Computed values

| compound | space group | theory | result |
|---|---|---|---|
| GaP–InP alloy (50% InP) doped with Mg to 10^18.3 cm⁻³, grown at 1000 °C, anion share 0.9 and a hydrogen partial pressure of 10^−1 bar, with a post-growth anneal at 550 °C | - | r²SCAN | common logarithm of the number of holes per cubic centimeter 18.20; acceptor ionization energy EA 0.0362 eV; decimal logarithm of the compensation charge density in cm⁻³ 15.47; decimal logarithm of the solubility in atoms per cubic centimetre 18.78; solute supersaturation Δμ -0.187 eV |
| SrLaSe3 | No. 14 | r²SCAN+rVV10 | magnetic moment per atom 0.0 Bohr magnetons per atom |